formula; space group; case; theory; result
Cu2HgSiS4; I-42m; holes; HSE06 + SOC; "highest power factor over relaxation time (300 K) 21 ×10¹⁰ W/(m K² s); highest power factor over relaxation time (600 K) 63 ×10¹⁰ W/(m K² s); highest power factor over relaxation time (900 K) 90 ×10¹⁰ W/(m K² s)"
caesium silver antimony chloride double perovskite; -; p-type carriers; HSE06 + SOC; highest power factor over relaxation time (with a coefficient of at least 100 microvolt per K, 300 K) 14 ×10¹⁰ W/(m K² s)
sodium orthothioborate; C2/c; electrons as charge carriers; r²SCAN + SOC; "highest power factor over relaxation time (300 K) 15 ×10¹⁰ W/(m K² s); highest power factor over relaxation time (600 K) 28 ×10¹⁰ W/(m K² s); highest power factor over relaxation time (900 K) 34 ×10¹⁰ W/(m K² s)"
ordered In0.5Al0.5P; I-42d; electrons as charge carriers; r²SCAN + SOC; "highest power factor over relaxation time (with a coefficient of at least 100 microvolt per K, 300 K) 7.9 ×10¹⁰ W/(m K² s); highest power factor over relaxation time (with a coefficient of at least 100 microvolt per K, 600 K) 32 ×10¹⁰ W/(m K² s)"